CuIn5 in P4/mmm, -1.5% biaxial strain in the (100) plane; DFT (PBEsol); electronic density of states near the Fermi level (within about 0.2 eV): 0.442 states/eV per atom; strain energy Es: 1.974 meV atom⁻¹; avg. in-plane stress (+ = tension): -0.873 GPa
Cr2Ta2C3 in C2/m; EV93; electronic density of states near the Fermi level (within about 0.2 eV): 0.478 states/eV per atom
La2Pd4As3Sb in P-4m2; DFT (PBEsol); electronic density of states near the Fermi level (within about 0.2 eV): 0.443 states/eV per atom
CoNi6Ga in P4/mmm; hybrid DFT (HSE06); electronic density of states near the Fermi level (within about 0.2 eV): 0.218 states/eV per atom; degree of spin polarisation around EF: -10.59 %; largest on-site spin moment: 2.294 μB
LaTiPt2Ge2 in P-3m1, fixed LaTiNi2Ge2 cell; BLYP; electronic density of states near the Fermi level (within about 0.2 eV): 0.602 states/eV per atom
CuHfF6 in R-3; PBEsol+SOC; electronic density of states near the Fermi level (within about 0.2 eV): 0.525 states/eV per atom; largest on-site spin moment: 0.773 μB; maximum absolute local orbital moment: 0.124 μB
TiNi6Si in P4/mmm; r2SCAN+rVV10; electronic density of states near the Fermi level (within about 0.2 eV): 0.425 states/eV per atom
AuCu3 in Pmm2; OFR2; electronic density of states near the Fermi level (within about 0.2 eV): 0.296 states/eV per atom; average vF: 9.310 10⁵ m/s
MgLa2MoO6 in R-3; PBEsol+SOC; electronic density of states near the Fermi level (within about 0.2 eV): 0.444 states/eV per atom; largest on-site spin moment: 1.471 μB; maximum absolute local orbital moment: 0.124 μB
MnFe2MgN in P4/mmm; WC; electronic density of states near the Fermi level (within about 0.2 eV): 0.817 states/eV per atom; degree of spin polarisation around EF: -21.21 %; largest on-site spin moment: 1.322 μB
Mg3Pt2Cd2 in R-3m, fixed Mg3Pt2In2 cell; optPBE-vdW; electronic density of states near the Fermi level (within about 0.2 eV): 0.369 states/eV per atom
V3SnGe5 in C2; hybrid DFT (HSE06); electronic density of states near the Fermi level (within about 0.2 eV): 0.406 states/eV per atom